Crystal, Symmetry, Theory, Result
Pd₂Pt₆In, "P4₂/mnm, tetragonal", r2SCAN, mean Bader basin volume (Pd) 14.3 Å³; mean Bader basin volume (Pt) 16.4 Å³; mean Bader basin volume (In) 12.8 Å³
In₃ZrF₇, "P1, triclinic", r2SCAN+rVV10, mean Bader basin volume (In) 26.2 Å³; mean Bader basin volume (Zr) 9.8 Å³; mean Bader basin volume (F) 14.9 Å³
Y₅IrIn₂, "Pnma, orthorhombic", r2SCAN, mean Bader basin volume (Y) 18.9 Å³; mean Bader basin volume (Ir) 40.1 Å³; mean Bader basin volume (In) 41.9 Å³
CsCdAsSe₃, "P2₁/c, monoclinic", r2SCAN+rVV10, mean Bader basin volume (Cs) 39.6 Å³; mean Bader basin volume (Cd) 21.3 Å³; mean Bader basin volume (As) 22.4 Å³; mean Bader basin volume (Se) 36.9 Å³